- bare β-Si3N4(10-10), recoil ejection of N from the surface, kick along the outward normal to the N atom, which has 2 N-Si bonds to the surface and is outermost, 1.32 nm² cell at 0 K, one trajectory after a recoil of 10.2 eV: r2SCAN molecular dynamics force pulling the N atom back toward the surface at 60.62 fs 0.26 eV/Å